Relaxed structures from a DFT study of the etch step (*Ge)3Ge(NH2) + HCl(g) → (*Ge)2GeCl(NH2) + *GeH (HCl breaking the Ge-Ge back bond) on Ge(111), with one H on each top Ge atom

They can include metastable forms and reference structures, such as a clean host or a free molecule. Learned potentials proposed many of the starting structures, and made any amorphous part.

A slab (Ge54H19N), relaxed in r2SCAN+rVV10 with the first 27 atoms held:
74
Lattice="11.9997 0 0 -5.9999 10.3921 0 0 0 22.5" pbc="T T F"
H 0 0 6
H 4 0 6
H 8 0 6
H -2 3.464 6
H 2 3.464 6
H 6 3.464 6
H -4 6.928 6
H 0 6.928 6
H 4 6.928 6
Ge 0 0 7.541
Ge 4 0 7.541
Ge 8 0 7.541
Ge -2 3.464 7.541
Ge 2 3.464 7.541
Ge 6 3.464 7.541
Ge -4 6.928 7.541
Ge 0 6.928 7.541
Ge 4 6.928 7.541
Ge 0 2.309 8.358
Ge 4 2.309 8.358
Ge 8 2.309 8.358
Ge -2 5.773 8.358
Ge 2 5.773 8.358
Ge 6 5.773 8.358
Ge -4 9.237 8.358
Ge 0 9.237 8.358
Ge 4 9.237 8.358
Ge 0.002 2.309 10.795
Ge 4.001 2.307 10.794
Ge 8.002 2.308 10.794
Ge -1.997 5.772 10.795
Ge 2.001 5.772 10.795
Ge 6.002 5.773 10.794
Ge -3.996 9.236 10.792
Ge 0.001 9.236 10.794
Ge 4.003 9.236 10.793
Ge 2.002 1.152 11.612
Ge 6.003 1.152 11.613
Ge 10.003 1.152 11.611
Ge 0.004 4.616 11.616
Ge 4.004 4.616 11.609
Ge 8.003 4.616 11.61
Ge -1.997 8.08 11.612
Ge 2.004 8.081 11.61
Ge 6.005 8.082 11.609
Ge 10.005 1.15 14.05
Ge 3.997 4.604 14.048
Ge 8.004 4.616 14.05
Ge 5.991 8.071 14.049
Ge 6.001 1.149 14.054
Ge 2 1.15 14.052
Ge 0.004 4.616 14.057
Ge -1.996 8.076 14.052
Ge 1.994 8.077 14.05
Ge -1.996 3.459 14.833
Ge 2.001 3.455 14.842
Ge 6.005 3.459 14.83
Ge -4 6.927 14.828
Ge 0.001 6.923 14.843
Ge 3.982 6.906 14.844
Ge -1.999 10.385 14.833
Ge 2.005 10.387 14.83
Ge 6.004 10.38 14.829
H 2.006 3.446 16.382
H 6.008 3.46 16.374
H 10.002 3.455 16.375
H -3.994 6.92 16.371
H -0.004 6.926 16.383
H -1.995 10.385 16.376
H 2.011 10.387 16.374
H 6.003 10.384 16.373
N 3.818 6.804 16.694
H 4.553 6.248 17.119
H 3.829 7.715 17.14

A slab (Ge54H19N), relaxed in r2SCAN+rVV10 with the first 27 atoms held:
74
Lattice="11.9997 0 0 -5.9999 10.3921 0 0 0 22.5" pbc="T T F"
H 0 0 6
H 4 0 6
H 8 0 6
H -2 3.464 6
H 2 3.464 6
H 6 3.464 6
H -4 6.928 6
H 0 6.928 6
H 4 6.928 6
Ge 0 0 7.541
Ge 4 0 7.541
Ge 8 0 7.541
Ge -2 3.464 7.541
Ge 2 3.464 7.541
Ge 6 3.464 7.541
Ge -4 6.928 7.541
Ge 0 6.928 7.541
Ge 4 6.928 7.541
Ge 0 2.309 8.358
Ge 4 2.309 8.358
Ge 8 2.309 8.358
Ge -2 5.773 8.358
Ge 2 5.773 8.358
Ge 6 5.773 8.358
Ge -4 9.237 8.358
Ge 0 9.237 8.358
Ge 4 9.237 8.358
Ge 0.001 2.307 10.795
Ge 4.002 2.307 10.793
Ge 8.003 2.307 10.795
Ge -1.998 5.772 10.794
Ge 2.003 5.77 10.793
Ge 6.001 5.771 10.794
Ge -3.997 9.237 10.794
Ge 0.001 9.237 10.794
Ge 4.002 9.237 10.795
Ge 2.004 1.153 11.612
Ge 6.004 1.153 11.612
Ge 10.003 1.152 11.616
Ge 0.004 4.616 11.61
Ge 4.003 4.615 11.611
Ge 8.003 4.616 11.61
Ge -1.996 8.081 11.612
Ge 2.003 8.079 11.607
Ge 6.004 8.08 11.609
Ge 0.005 4.614 14.049
Ge 8.003 4.615 14.05
Ge 2 8.09 14.046
Ge 6.011 8.09 14.048
Ge 2.004 1.154 14.052
Ge 6.007 1.154 14.052
Ge 10.005 1.15 14.057
Ge 4.004 4.632 14.052
Ge -1.993 8.084 14.053
Ge 0.009 0.001 14.843
Ge 4.007 0.001 14.834
Ge 8.004 -0.001 14.842
Ge -1.994 3.461 14.833
Ge 2.011 3.463 14.829
Ge 6 3.464 14.829
Ge -3.992 6.925 14.828
Ge 0.007 6.924 14.829
Ge 4.006 6.957 14.844
H 0.02 0.002 16.383
H -1.991 3.465 16.375
H 2.004 3.461 16.373
H 6.01 3.461 16.373
H -3.992 6.922 16.372
H 0.012 6.92 16.373
H -1.992 10.39 16.376
H 2 10.39 16.382
N 4.003 7.156 16.693
H 3.196 6.725 17.132
H 4.833 6.779 17.137

A slab (Ge54H19N), relaxed in r2SCAN+rVV10 with the first 27 atoms held:
74
Lattice="11.9997 0 0 -5.9999 10.3921 0 0 0 25" pbc="T T F"
H 0 0 6
H 4 0 6
H 8 0 6
H -2 3.464 6
H 2 3.464 6
H 6 3.464 6
H -4 6.928 6
H 0 6.928 6
H 4 6.928 6
Ge 0 0 7.541
Ge 4 0 7.541
Ge 8 0 7.541
Ge -2 3.464 7.541
Ge 2 3.464 7.541
Ge 6 3.464 7.541
Ge -4 6.928 7.541
Ge 0 6.928 7.541
Ge 4 6.928 7.541
Ge 0 2.309 8.358
Ge 4 2.309 8.358
Ge 8 2.309 8.358
Ge -2 5.773 8.358
Ge 2 5.773 8.358
Ge 6 5.773 8.358
Ge -4 9.237 8.358
Ge 0 9.237 8.358
Ge 4 9.237 8.358
Ge 0.002 2.309 10.795
Ge 4.001 2.307 10.794
Ge 8.002 2.308 10.794
Ge -1.997 5.772 10.795
Ge 2.001 5.772 10.795
Ge 6.002 5.774 10.794
Ge -3.996 9.237 10.792
Ge 0.001 9.236 10.794
Ge 4.003 9.236 10.793
Ge 2.003 1.152 11.612
Ge 6.003 1.152 11.612
Ge 10.003 1.152 11.61
Ge 0.004 4.617 11.615
Ge 4.004 4.616 11.608
Ge 8.003 4.617 11.61
Ge -1.997 8.08 11.612
Ge 2.004 8.082 11.609
Ge 6.005 8.082 11.609
Ge 10.005 1.151 14.049
Ge 3.998 4.604 14.047
Ge 8.004 4.617 14.049
Ge 1.994 8.078 14.049
Ge 5.992 8.071 14.049
Ge 6.002 1.149 14.053
Ge 2.001 1.151 14.052
Ge 0.005 4.616 14.057
Ge -1.996 8.077 14.052
Ge -1.995 3.459 14.832
Ge 2.002 3.455 14.842
Ge 6.006 3.459 14.829
Ge -3.999 6.927 14.828
Ge 0.001 6.924 14.843
Ge 3.982 6.906 14.842
Ge -1.998 10.385 14.833
Ge 2.006 10.387 14.83
Ge 6.005 10.381 14.829
H 2.007 3.446 16.382
H 6.008 3.461 16.373
H 10.003 3.455 16.375
H -3.993 6.92 16.371
H -0.004 6.926 16.382
H -5.996 10.385 16.373
H -1.995 10.385 16.375
H 2.011 10.388 16.373
N 3.819 6.803 16.692
H 4.555 6.249 17.116
H 3.827 7.714 17.138

A slab (ClGe54H20N), relaxed in r2SCAN+rVV10 with the first 27 atoms held:
76
Lattice="11.9997 0 0 -5.9999 10.3921 0 0 0 25" pbc="T T F"
H 0 0 6
H 4 0 6
H 8 0 6
H -2 3.464 6
H 2 3.464 6
H 6 3.464 6
H -4 6.928 6
H 0 6.928 6
H 4 6.928 6
Ge 0 0 7.541
Ge 4 0 7.541
Ge 8 0 7.541
Ge -2 3.464 7.541
Ge 2 3.464 7.541
Ge 6 3.464 7.541
Ge -4 6.928 7.541
Ge 0 6.928 7.541
Ge 4 6.928 7.541
Ge 0 2.309 8.358
Ge 4 2.309 8.358
Ge 8 2.309 8.358
Ge -2 5.773 8.358
Ge 2 5.773 8.358
Ge 6 5.773 8.358
Ge -4 9.237 8.358
Ge 0 9.237 8.358
Ge 4 9.237 8.358
Ge 0.002 2.309 10.795
Ge 4.002 2.306 10.793
Ge 8.001 2.306 10.793
Ge -1.996 5.771 10.795
Ge 2.001 5.774 10.795
Ge 6.002 5.775 10.795
Ge -3.998 9.237 10.794
Ge 0.004 9.237 10.794
Ge 4.003 9.236 10.795
Ge 2.003 1.152 11.611
Ge 6.003 1.152 11.614
Ge 10.003 1.153 11.61
Ge 0.005 4.616 11.616
Ge 4.003 4.616 11.604
Ge 8.003 4.615 11.605
Ge -1.995 8.081 11.607
Ge 2.005 8.082 11.614
Ge 6.004 8.083 11.618
Ge 2.001 1.151 14.05
Ge 10.004 1.15 14.049
Ge 3.997 4.602 14.041
Ge 8.006 4.605 14.044
Ge -1.982 8.082 14.045
Ge 6.002 1.147 14.056
Ge 0.007 4.617 14.058
Ge 2.001 8.079 14.054
Ge 5.985 8.077 14.064
Ge -1.992 3.458 14.835
Ge 2.004 3.454 14.841
Ge 6.003 3.459 14.829
Ge -3.99 6.924 14.794
Ge 0.008 6.924 14.846
Ge -5.995 10.39 14.836
Ge -2 10.387 14.836
Ge 2.007 10.388 14.835
Ge 3.98 6.896 14.855
H -3.948 6.892 16.348
H 0.005 0.017 16.377
H 8.01 -0.001 16.377
H 2.013 3.446 16.381
H 6.008 3.466 16.372
H 10 3.457 16.376
H -0.008 6.929 16.385
H -2 10.379 16.378
N 3.806 6.77 16.697
H 4.441 6.091 17.104
H 3.969 7.649 17.177
H 7.141 7.704 17.62
Cl 6.522 8.174 18.653

A slab (ClGe54H20N), relaxed in r2SCAN+rVV10 with the first 27 atoms held:
76
Lattice="11.9997 0 0 -5.9999 10.3921 0 0 0 25" pbc="T T F"
H 0 0 6
H 4 0 6
H 8 0 6
H -2 3.464 6
H 2 3.464 6
H 6 3.464 6
H -4 6.928 6
H 0 6.928 6
H 4 6.928 6
Ge 0 0 7.541
Ge 4 0 7.541
Ge 8 0 7.541
Ge -2 3.464 7.541
Ge 2 3.464 7.541
Ge 6 3.464 7.541
Ge -4 6.928 7.541
Ge 0 6.928 7.541
Ge 4 6.928 7.541
Ge 0 2.309 8.358
Ge 4 2.309 8.358
Ge 8 2.309 8.358
Ge -2 5.773 8.358
Ge 2 5.773 8.358
Ge 6 5.773 8.358
Ge -4 9.237 8.358
Ge 0 9.237 8.358
Ge 4 9.237 8.358
Ge -3.945 9.269 10.738
Ge -0.013 2.306 10.792
Ge 4.01 2.347 10.813
Ge 7.993 2.303 10.795
Ge -2.007 5.76 10.792
Ge 1.986 5.762 10.817
Ge 5.999 5.786 10.799
Ge 0.036 9.224 10.813
Ge 4.01 9.226 10.799
Ge 6.076 8.124 11.5
Ge 5.995 1.148 11.617
Ge 9.989 1.142 11.613
Ge 2.005 1.163 11.566
Ge -0.016 4.605 11.639
Ge 7.988 4.61 11.613
Ge -1.99 8.077 11.565
Ge 3.995 4.663 11.698
Ge 2.036 8.05 11.696
Ge 6.076 8.117 13.895
Ge 1.945 1.084 13.98
Ge -2.081 8.064 13.978
Ge 5.962 1.126 14.057
Ge 9.963 1.125 14.053
Ge -0.041 4.591 14.087
Ge 7.963 4.591 14.054
H 4.756 7.352 14.057
Ge 3.937 4.531 14.18
Ge 1.903 8.061 14.179
Ge 1.916 3.33 14.84
Ge 9.956 3.43 14.843
Ge -0.149 6.915 14.838
Ge 7.956 6.905 14.8
Ge 5.962 10.349 14.802
Ge -2.054 10.354 14.797
Ge 5.987 3.421 14.883
Ge 1.963 10.389 14.882
Ge 3.315 6.524 15.499
H -4.026 6.975 16.334
H -2.075 10.338 16.339
H 6.032 10.328 16.336
H 7.971 0.056 16.422
H 1.898 3.156 16.367
H 6.044 3.393 16.423
H 9.95 3.424 16.385
H -0.312 6.984 16.365
N 2.126 5.845 16.763
Cl 4.844 7.403 16.86
H 2.595 5.176 17.366
H 1.785 6.589 17.364

A slab (ClGe54H20N), relaxed in r2SCAN+rVV10 with the first 27 atoms held:
76
Lattice="11.9997 0 0 -5.9999 10.3921 0 0 0 25" pbc="T T F"
H 0 0 6
H 4 0 6
H 8 0 6
H -2 3.464 6
H 2 3.464 6
H 6 3.464 6
H -4 6.928 6
H 0 6.928 6
H 4 6.928 6
Ge 0 0 7.541
Ge 4 0 7.541
Ge 8 0 7.541
Ge -2 3.464 7.541
Ge 2 3.464 7.541
Ge 6 3.464 7.541
Ge -4 6.928 7.541
Ge 0 6.928 7.541
Ge 4 6.928 7.541
Ge 0 2.309 8.358
Ge 4 2.309 8.358
Ge 8 2.309 8.358
Ge -2 5.773 8.358
Ge 2 5.773 8.358
Ge 6 5.773 8.358
Ge -4 9.237 8.358
Ge 0 9.237 8.358
Ge 4 9.237 8.358
Ge -3.943 9.272 10.739
Ge -0.012 2.305 10.789
Ge 7.991 2.303 10.793
Ge 4.011 2.35 10.814
Ge -2.009 5.761 10.79
Ge 1.994 5.768 10.811
Ge 6.002 5.789 10.796
Ge 0.044 9.224 10.813
Ge 4.012 9.226 10.797
Ge 6.079 8.125 11.5
Ge 5.995 1.148 11.615
Ge 9.988 1.142 11.609
Ge 2.007 1.169 11.57
Ge -0.01 4.609 11.615
Ge 7.988 4.611 11.612
Ge -1.984 8.079 11.563
Ge 3.998 4.667 11.696
Ge 2.043 8.049 11.702
Ge 6.063 8.109 13.894
Ge 1.944 1.074 13.988
Ge -2.091 8.068 13.978
Ge 5.964 1.129 14.054
Ge 9.958 1.126 14.05
Ge -0.04 4.595 14.054
Ge 7.961 4.591 14.053
H 4.744 7.345 14.051
Ge 3.941 4.562 14.181
Ge 1.911 8.06 14.187
Ge 1.928 3.334 14.809
Ge 9.963 3.436 14.835
Ge -0.153 6.922 14.818
Ge 7.949 6.905 14.802
Ge 5.954 10.345 14.802
Ge -2.047 10.357 14.806
Ge 7.961 -0.001 14.886
Ge 5.981 3.423 14.879
Ge 3.288 6.529 15.566
H 1.876 3.229 16.348
H -0.281 6.933 16.349
H -4.024 6.977 16.336
H -2.067 10.337 16.347
H 6.023 10.323 16.337
H 7.971 0.067 16.425
H 6.049 3.392 16.419
H 9.974 3.44 16.377
H 1.485 5.407 16.831
Cl 4.878 7.349 16.855
N 2.223 6.076 17.008
H 2.786 5.743 17.782

A slab (ClGe54H20N), relaxed in r2SCAN+rVV10 with the first 27 atoms held:
76
Lattice="11.9997 0 0 -5.9999 10.3921 0 0 0 25" pbc="T T F"
H 0 0 6
H 4 0 6
H 8 0 6
H -2 3.464 6
H 2 3.464 6
H 6 3.464 6
H -4 6.928 6
H 0 6.928 6
H 4 6.928 6
Ge 0 0 7.541
Ge 4 0 7.541
Ge 8 0 7.541
Ge -2 3.464 7.541
Ge 2 3.464 7.541
Ge 6 3.464 7.541
Ge -4 6.928 7.541
Ge 0 6.928 7.541
Ge 4 6.928 7.541
Ge 0 2.309 8.358
Ge 4 2.309 8.358
Ge 8 2.309 8.358
Ge -2 5.773 8.358
Ge 2 5.773 8.358
Ge 6 5.773 8.358
Ge -4 9.237 8.358
Ge 0 9.237 8.358
Ge 4 9.237 8.358
Ge 3.999 2.245 10.738
Ge -0.004 2.322 10.792
Ge 8.008 2.321 10.792
Ge -1.998 5.783 10.794
Ge 2.014 5.77 10.798
Ge 5.988 5.766 10.798
Ge -4.028 9.21 10.814
Ge 0.03 9.212 10.813
Ge 4.002 9.254 10.817
Ge 4.002 4.531 11.5
Ge 1.994 1.146 11.566
Ge 6.009 1.148 11.565
Ge 10.004 1.175 11.639
Ge 0.005 4.634 11.612
Ge 8.001 4.633 11.613
Ge -1.997 8.09 11.617
Ge 2.047 8.067 11.696
Ge 5.958 8.064 11.697
Ge 4.008 4.537 13.895
Ge 2.033 1.238 13.98
Ge 5.975 1.235 13.978
Ge 10.005 1.203 14.086
Ge 0.006 4.665 14.052
Ge 8.005 4.664 14.053
H 4.01 6.062 14.052
Ge -1.996 8.131 14.057
Ge 1.969 8.178 14.18
Ge 6.044 8.182 14.179
Ge 0.075 0.138 14.841
Ge 4.005 0.067 14.797
Ge 7.937 0.137 14.835
Ge -1.993 3.518 14.843
Ge 2.018 3.519 14.802
Ge 5.998 3.514 14.8
Ge -3.971 6.961 14.882
Ge -0.018 6.961 14.881
Ge 4.007 7.726 15.499
H 4.007 0.092 16.339
H 2.071 3.469 16.336
H 5.946 3.462 16.334
H 0.216 0.24 16.368
H 7.796 0.245 16.363
H -1.991 3.524 16.384
H -3.919 6.925 16.422
H -0.066 6.923 16.422
N 4.002 9.092 16.765
Cl 4.025 5.962 16.858
H 3.167 9.041 17.341
H 4.795 8.996 17.393

A slab (ClGe54H20N), relaxed in r2SCAN+rVV10 with the first 27 atoms held:
76
Lattice="11.9997 0 0 -5.9999 10.3921 0 0 0 25" pbc="T T F"
H 0 0 6
H 4 0 6
H 8 0 6
H -2 3.464 6
H 2 3.464 6
H 6 3.464 6
H -4 6.928 6
H 0 6.928 6
H 4 6.928 6
Ge 0 0 7.541
Ge 4 0 7.541
Ge 8 0 7.541
Ge -2 3.464 7.541
Ge 2 3.464 7.541
Ge 6 3.464 7.541
Ge -4 6.928 7.541
Ge 0 6.928 7.541
Ge 4 6.928 7.541
Ge 0 2.309 8.358
Ge 4 2.309 8.358
Ge 8 2.309 8.358
Ge -2 5.773 8.358
Ge 2 5.773 8.358
Ge 6 5.773 8.358
Ge -4 9.237 8.358
Ge 0 9.237 8.358
Ge 4 9.237 8.358
Ge -0.048 9.265 10.739
Ge 0.011 2.302 10.795
Ge 3.995 2.342 10.813
Ge 8.017 2.306 10.792
Ge -1.989 5.76 10.792
Ge 2.006 5.782 10.799
Ge 6.018 5.763 10.817
Ge -4.031 9.224 10.813
Ge 3.995 9.227 10.799
Ge 1.934 8.12 11.5
Ge 2.011 1.148 11.618
Ge 10.017 1.142 11.613
Ge 6.003 1.16 11.566
Ge 0.019 4.609 11.612
Ge 8.022 4.605 11.638
Ge -2.003 8.077 11.566
Ge 4.013 4.658 11.694
Ge 5.973 8.051 11.695
Ge 1.933 8.121 13.896
Ge 6.061 1.087 13.979
Ge -1.912 8.063 13.979
Ge 2.045 1.127 14.058
Ge 10.045 1.126 14.053
Ge 0.047 4.594 14.053
Ge 8.049 4.589 14.086
H 3.254 7.36 14.066
Ge 4.073 4.534 14.178
Ge 6.109 8.062 14.178
Ge 6.094 3.333 14.839
Ge -1.944 3.431 14.842
Ge -3.839 6.911 14.838
Ge 0.056 6.907 14.8
Ge -1.936 10.354 14.795
Ge 2.045 10.354 14.8
Ge 2.024 3.424 14.881
Ge -5.954 10.39 14.882
Ge 4.692 6.528 15.489
H 0.044 6.976 16.334
H -1.911 10.34 16.337
H 1.98 10.329 16.334
H 0.042 0.055 16.423
H 6.119 3.154 16.365
H -1.934 3.426 16.384
H 1.972 3.398 16.421
H -3.672 6.978 16.365
N 5.881 5.842 16.748
Cl 3.175 7.406 16.864
H 5.415 5.17 17.35
H 6.227 6.582 17.352

A slab (ClGe54H20N), relaxed in r2SCAN+rVV10 with the first 27 atoms held:
76
Lattice="11.9997 0 0 -5.9999 10.3921 0 0 0 25" pbc="T T F"
H 0 0 6
H 4 0 6
H 8 0 6
H -2 3.464 6
H 2 3.464 6
H 6 3.464 6
H -4 6.928 6
H 0 6.928 6
H 4 6.928 6
Ge 0 0 7.541
Ge 4 0 7.541
Ge 8 0 7.541
Ge -2 3.464 7.541
Ge 2 3.464 7.541
Ge 6 3.464 7.541
Ge -4 6.928 7.541
Ge 0 6.928 7.541
Ge 4 6.928 7.541
Ge 0 2.309 8.358
Ge 4 2.309 8.358
Ge 8 2.309 8.358
Ge -2 5.773 8.358
Ge 2 5.773 8.358
Ge 6 5.773 8.358
Ge -4 9.237 8.358
Ge 0 9.237 8.358
Ge 4 9.237 8.358
Ge 0.002 2.319 10.797
Ge 4.003 2.31 10.798
Ge 8 2.307 10.794
Ge -1.988 5.765 10.797
Ge 1.997 5.769 10.808
Ge 5.998 5.76 10.795
Ge -3.989 9.241 10.771
Ge 0.004 9.236 10.797
Ge 3.989 9.239 10.795
Ge 6.01 8.085 11.549
Ge 2 1.148 11.587
Ge 6.003 1.153 11.619
Ge 10.004 1.157 11.608
Ge 3.997 4.616 11.645
Ge 8.007 4.615 11.609
Ge -2.002 8.079 11.586
Ge 1.999 8.075 11.642
Ge 0.008 4.618 11.662
Ge 2.01 1.164 14.012
Ge 10.002 1.158 14.047
Ge 8.011 4.609 14.047
Ge -1.982 8.079 14.01
Ge 6.046 8.102 13.968
Ge 5.992 1.145 14.062
Ge 0.017 4.622 14.123
Ge 3.988 4.574 14.109
Ge 1.959 8.086 14.106
Ge 4.04 6.945 14.707
Ge 0.016 0.002 14.795
Ge 8.007 0.013 14.85
Ge -3.982 6.929 14.793
Ge -2.016 10.376 14.817
Ge 1.991 3.424 14.912
Ge -1.993 3.459 14.855
Ge 6.023 3.453 14.851
Ge -0.034 6.93 14.91
H 7.981 6.957 16.339
H 6.021 10.344 16.34
H 8.02 0.029 16.392
H 2.026 3.243 16.426
H 9.968 3.434 16.395
H 6.046 3.451 16.394
H -0.171 7.046 16.425
H -2.028 10.366 16.357
N 4.296 7.096 16.675
H 5.154 6.642 16.977
H 4.334 8.068 16.974
H 3.429 6.597 17.13
Cl 1.909 5.711 17.497

A slab (Ge54H19N), relaxed in r2SCAN+rVV10 with the first 27 atoms held:
74
Lattice="11.9997 0 0 -5.9999 10.3921 0 0 0 25" pbc="T T F"
H 0 0 6
H 4 0 6
H 8 0 6
H -2 3.464 6
H 2 3.464 6
H 6 3.464 6
H -4 6.928 6
H 0 6.928 6
H 4 6.928 6
Ge 0 0 7.541
Ge 4 0 7.541
Ge 8 0 7.541
Ge -2 3.464 7.541
Ge 2 3.464 7.541
Ge 6 3.464 7.541
Ge -4 6.928 7.541
Ge 0 6.928 7.541
Ge 4 6.928 7.541
Ge 0 2.309 8.358
Ge 4 2.309 8.358
Ge 8 2.309 8.358
Ge -2 5.773 8.358
Ge 2 5.773 8.358
Ge 6 5.773 8.358
Ge -4 9.237 8.358
Ge 0 9.237 8.358
Ge 4 9.237 8.358
Ge 0.002 2.307 10.794
Ge 4.002 2.307 10.793
Ge 8.003 2.307 10.795
Ge -1.998 5.772 10.794
Ge 2.003 5.77 10.793
Ge 6.002 5.77 10.793
Ge -3.995 9.238 10.794
Ge 0.002 9.237 10.795
Ge 4.002 9.236 10.794
Ge 2.004 1.154 11.613
Ge 6.004 1.153 11.612
Ge 10.004 1.152 11.615
Ge 0.004 4.616 11.61
Ge 4.003 4.616 11.61
Ge 8.004 4.616 11.61
Ge -1.996 8.08 11.613
Ge 2.004 8.079 11.609
Ge 6.006 8.08 11.605
Ge 0.007 4.614 14.048
Ge 8.004 4.614 14.049
Ge 1.999 8.089 14.049
Ge 6.012 8.09 14.043
Ge 10.005 1.15 14.057
Ge 2.003 1.154 14.053
Ge 6.008 1.154 14.051
Ge 4.004 4.627 14.051
Ge -1.993 8.083 14.055
Ge 0.008 -0.001 14.841
Ge 4.007 0.001 14.833
Ge 8.004 0 14.842
Ge -1.993 3.461 14.832
Ge 2.011 3.463 14.832
Ge 6.001 3.462 14.831
Ge -3.993 6.924 14.827
Ge 0.007 6.923 14.832
Ge 4.009 6.955 14.835
H 0.02 0 16.382
H 7.999 0.003 16.382
H -1.988 3.466 16.374
H 2.003 3.462 16.375
H 6.012 3.459 16.374
H -3.994 6.92 16.371
H 0.01 6.915 16.375
H -1.99 10.391 16.375
N 4.026 7.155 16.683
H 3.227 6.727 17.139
H 4.864 6.775 17.11

A slab (ClGe54H20N), relaxed in r2SCAN+rVV10 with the first 27 atoms held:
76
Lattice="11.9997 0 0 -5.9999 10.3921 0 0 0 25" pbc="T T F"
H 0 0 6
H 4 0 6
H 8 0 6
H -2 3.464 6
H 2 3.464 6
H 6 3.464 6
H -4 6.928 6
H 0 6.928 6
H 4 6.928 6
Ge 0 0 7.541
Ge 4 0 7.541
Ge 8 0 7.541
Ge -2 3.464 7.541
Ge 2 3.464 7.541
Ge 6 3.464 7.541
Ge -4 6.928 7.541
Ge 0 6.928 7.541
Ge 4 6.928 7.541
Ge 0 2.309 8.358
Ge 4 2.309 8.358
Ge 8 2.309 8.358
Ge -2 5.773 8.358
Ge 2 5.773 8.358
Ge 6 5.773 8.358
Ge -4 9.237 8.358
Ge 0 9.237 8.358
Ge 4 9.237 8.358
Ge 0.003 2.306 10.793
Ge 4.002 2.296 10.788
Ge 8.002 2.308 10.79
Ge -1.999 5.774 10.793
Ge 1.997 5.769 10.79
Ge 6.008 5.794 10.802
Ge -4.016 9.226 10.806
Ge -0.008 9.241 10.788
Ge 4.024 9.23 10.802
Ge 2.003 1.147 11.609
Ge 6.007 1.154 11.615
Ge 10.002 1.151 11.602
Ge 0 4.615 11.608
Ge 4.01 4.611 11.572
Ge 8.001 4.616 11.602
Ge -2.002 8.083 11.609
Ge 2.003 8.088 11.573
Ge 6.002 8.08 11.717
Ge 1.999 1.142 14.046
Ge 10.02 1.153 14.035
Ge 0 4.613 14.048
Ge 4.009 4.574 14.004
Ge 8.015 4.627 14.035
Ge -2.007 8.082 14.046
Ge 1.968 8.105 14.005
Ge 5.998 1.149 14.057
Ge 6.042 8.099 14.224
Ge 3.962 6.9 14.723
Ge 8.017 0.011 14.825
Ge 2.004 3.453 14.816
Ge 6.024 3.464 14.824
Ge 9.999 3.455 14.828
Ge -0.003 6.926 14.816
Ge -2 10.386 14.843
Ge 0.004 0.048 14.91
Ge -3.948 6.895 14.91
H 0 0.195 16.431
H 2.035 3.477 16.361
H 5.995 3.484 16.366
H 10.001 3.454 16.368
H -3.818 6.814 16.43
H 0.035 6.938 16.361
H -1.998 10.384 16.382
H 2.022 10.363 16.367
N 3.711 6.748 16.692
H 3.674 5.779 16.998
H 2.858 7.206 17.002
H 4.58 7.246 17.17
Cl 6.058 8.102 17.668

A slab (Ge54H19N), relaxed in r2SCAN+rVV10 with the first 27 atoms held:
74
Lattice="11.9997 0 0 -5.9999 10.3921 0 0 0 25" pbc="T T F"
H 0 0 6
H 4 0 6
H 8 0 6
H -2 3.464 6
H 2 3.464 6
H 6 3.464 6
H -4 6.928 6
H 0 6.928 6
H 4 6.928 6
Ge 0 0 7.541
Ge 4 0 7.541
Ge 8 0 7.541
Ge -2 3.464 7.541
Ge 2 3.464 7.541
Ge 6 3.464 7.541
Ge -4 6.928 7.541
Ge 0 6.928 7.541
Ge 4 6.928 7.541
Ge 0 2.309 8.358
Ge 4 2.309 8.358
Ge 8 2.309 8.358
Ge -2 5.773 8.358
Ge 2 5.773 8.358
Ge 6 5.773 8.358
Ge -4 9.237 8.358
Ge 0 9.237 8.358
Ge 4 9.237 8.358
Ge 0.002 2.308 10.795
Ge 4.001 2.307 10.794
Ge 8.002 2.308 10.795
Ge -1.998 5.771 10.795
Ge 2.003 5.768 10.793
Ge 6 5.768 10.793
Ge -3.997 9.236 10.794
Ge 0 9.237 10.794
Ge 4.002 9.236 10.794
Ge 2.003 1.153 11.613
Ge 6.003 1.153 11.613
Ge 10.003 1.152 11.613
Ge 0.004 4.616 11.612
Ge 4.003 4.614 11.613
Ge 8.003 4.616 11.612
Ge -1.996 8.08 11.612
Ge 2.002 8.078 11.604
Ge 6.003 8.077 11.605
Ge 2.001 8.084 14.043
Ge 6.01 8.085 14.044
Ge 2.006 1.158 14.053
Ge 6.003 1.158 14.053
Ge 10.005 1.152 14.053
Ge 0.008 4.613 14.052
Ge 4.005 4.627 14.054
Ge 8.002 4.614 14.052
Ge -1.995 8.083 14.053
Ge 0.01 -0.001 14.834
Ge 4.006 0 14.834
Ge -1.994 3.462 14.832
Ge 2.012 3.465 14.839
Ge 6.001 3.465 14.839
Ge -3.992 6.925 14.831
Ge 0.006 6.924 14.829
Ge 4.007 6.94 14.845
Ge 2.003 10.39 14.831
H -1.993 3.46 16.375
H 2.003 3.454 16.38
H 6.014 3.456 16.38
H -3.994 6.926 16.375
H 0.01 6.926 16.373
H -5.989 10.386 16.378
H -1.993 10.388 16.376
H 2.007 10.387 16.375
N 4.005 6.883 16.706
H 3.186 7.32 17.111
H 4.822 7.319 17.116
